{"formula": "Fe-Co-Ni compound Fe₂CoNi₅", "sg": "Pmmm", "xc": "MEAM (force field)", "V/N [A^3/atom]": 11}
{"formula": "ZrFeSi", "sg": "P4/nmm", "case": "on the lattice of LuFeSi", "xc": "r²SCAN", "C33 [GPa]": 181.2, "C44 [GPa]": 61.45, "Voigt-Reuss-Hill Poisson ratio ν_VRH": 0.202, "longitudinal wave velocity of the polycrystalline aggregate [km/s]": 5.947, "v_t (polycrystal) [km/s]": 3.634, "Debye characteristic temperature from elastic data [K]": 469.4}
{"formula": "Sc3InS6", "sg": "Cmc21", "xc": "r²SCAN", "V/N [A^3/atom]": 21}
{"formula": "Ni-Cd-Al compound Ni₄Cd₃Al", "sg": "I4/mmm", "case": "lattice parameters set to Pd₄Cd₃Al values", "xc": "vdW-DF-cx", "D(E) averaged from about 0.2 eV below to about 0.2 eV above E_F [states/eV per atom]": 0.582}
{"formula": "magnesium manganese tungsten oxide Mg₂MnWO₆", "sg": "P2₁/c", "case": "ferromagnetically ordered", "xc": "SCAN", "net magnetic moment μ [Bohr magnetons per atom]": 0.5}
{"formula": "VMoS3Se", "sg": "P3m1", "xc": "HSE06+D3(BJ)", "net magnetic moment μ [Bohr magnetons per atom]": 0.2}
{"formula": "uranium rhenium boride UReB₃", "sg": "P6₃/mmc", "case": "(0001)-plane biaxial strain: +2.4%", "xc": "GGA-PBEsol", "D(E) averaged from about 0.2 eV below to about 0.2 eV above E_F [states/eV per atom]": 0.785, "strain-induced change in total energy [meV per atom]": 25.58, "average in-plane stress (tensile positive) [GPa]": 14.57}
{"formula": "Sn3SeTe2", "sg": "I4/mmm", "case": "at 2 GPa", "xc": "r²SCAN", "lattice parameter a [Å]": 4.373, "lattice parameter c [Å]": 18.51, "density ρ [g/cm^3]": 6.479, "nearest-neighbor distance averaged over all atoms [Å]": 3.028, "shortest center-to-vertex distance in the Sn coordination polyhedron [Å]": 2.962, "first-shell Sn bond distance (max.) [Å]": 3.171}
{"formula": "cadmium scandium oxide CdSc₂O₄", "sg": "Fd-3m", "case": "at 4 GPa", "xc": "PET-MAD-S 1.6+D3(BJ) (machine-learned potential)", "V/N [A^3/atom]": 13}
{"formula": "Nb-Ru-Al compound NbRu₅Al₄", "sg": "P4/mmm", "case": "at 5 GPa", "xc": "GGA-PBEsol", "V/N [A^3/atom]": 13}
{"formula": "Fe-Ir-Cu compound FeIr₆Cu", "sg": "P4/mmm", "xc": "HSE12s", "D(E) averaged from about 0.2 eV below to about 0.2 eV above E_F [states/eV per atom]": 0.626, "spin polarization near E_F [%]": -35.23, "maximum local spin moment [Bohr magnetons]": 3.817}
{"formula": "C₈H₆Se₂", "sg": "P2₁/c", "case": "at 4 GPa", "xc": "GLLB-SC", "harmonic average of the effective mass of holes over crystal directions [m_0]": 1.924}
{"formula": "TaTiNbW₄Cr", "sg": "Cm", "xc": "r²SCAN", "D(E) averaged from about 0.4 eV below to about 0.4 eV above E_F [states/eV per atom]": 0.845}
{"formula": "Hg₂Mg₃S₄Se", "sg": "R3m", "xc": "PET-OMAD-S (machine-learned potential)", "V/N [A^3/atom]": 24}
{"formula": "Cr-Fe-Al compound CrFe₅Al₂", "sg": "I4/mmm", "xc": "GGA-PBEsol", "bulk modulus B_0 [GPa]": 221}
{"formula": "HgGe₂SnSe₄", "sg": "Cmmm", "xc": "HSE06", "D(E) averaged from about 0.2 eV below to about 0.2 eV above E_F [states/eV per atom]": 0.101}
{"formula": "CdMgSe2", "sg": "P3m1", "case": "+2.4% shear strain between [11-20] and [1-100]", "xc": "GGA-PBEsol", "strain-induced change in total energy [meV per atom]": 0.688, "shear stress τ [GPa]": 0.336}
{"formula": "strontium nickel copper phosphide Sr₂NiCuP₂", "sg": "P-6m2", "xc": "HSE06", "D(E) averaged from about 0.2 eV below to about 0.2 eV above E_F [states/eV per atom]": 0.184, "VRH shear modulus G [GPa]": 42.64, "VRH Young's modulus [GPa]": 107.6, "C11 [GPa]": 146.8, "C12 [GPa]": 66.82, "C13 [GPa]": 35.23}
{"formula": "lutetium nickel selenide LuNi₆Se₈", "sg": "Fm-3m", "case": "lattice parameters set to LuCu₆Se₈ values", "xc": "GGA-PBEsol", "nearest-neighbor distance averaged over all atoms [Å]": 2.423, "average Ni-site bond length (4 nearest neighbors) [Å]": 2.390}
{"formula": "SrCoAl2", "sg": "P21/m", "xc": "GGA-PBEsol", "calculated VBM–CBM gap [eV]": 0.0}
{"formula": "barium ruthenium zinc oxide Ba₂RuZnO₆", "sg": "Fm-3m", "xc": "BEEF-vdW", "remark": "not the ground state", "D(E) averaged from about 0.2 eV below to about 0.2 eV above E_F [states/eV per atom]": 0.522, "spin polarization near E_F [%]": 98.92, "maximum local spin moment [Bohr magnetons]": 1.277}
{"formula": "V2MoSn", "sg": "Ama2", "case": "-1.5% biaxial strain in the (010) plane", "xc": "r²SCAN", "first-shell Sn bond distance (max.) [Å]": 2.853, "ε_zz (z normal to the (010) plane) [%]": 1.503}
{"formula": "Ca₄SbAsBr₂", "sg": "I-4m2", "xc": "GGA-PBEsol", "V/N [A^3/atom]": 29}
{"formula": "Fe-Co compound Fe₇Co₉", "sg": "I4/mmm", "xc": "r²SCAN", "heat of formation [eV/atom]": 0.3}